DFT results

r²SCAN+rVV10 run on Ca3LaSe4 (space group I4/mmm) finished: mean Bader charge (Ca) = 1.46 e, mean Bader charge (La) = 1.67 e, mean Bader charge (Se) = -1.51 e